scalar-relativistic r²SCAN gives an isolated pair of neutral H and Co atoms (lowest electronic state found, positive if the Co end is positive) a dipole moment (0.05 Å apart) of 0.30 D, a dipole moment (0.07 Å apart) of 0.39 D, a dipole moment (0.1 Å apart) of 0.37 D, a dipole moment (0.125 Å apart) of 0.34 D, a dipole moment (0.15 Å apart) of 0.34 D and a dipole moment (0.2 Å apart) of 0.38 D.
HSE06 hybrid DFT predicts that Fe_B in boron nitride [F-43m] has a distance from the Fe atom to its nearest neighbour, N (charge +1) of 1.72 Å, a displacement of the Fe atom from the lattice site (charge +1) of 0.01 Å, a distance from the Fe atom to its nearest neighbour, N (charge 0) of 1.80 Å, a displacement of the Fe atom from the lattice site (charge 0) of 0.00 Å, a distance from the Fe atom to its nearest neighbour, N (charge -1) of 1.82 Å and a displacement of the Fe atom from the lattice site (charge -1) of 0.00 Å.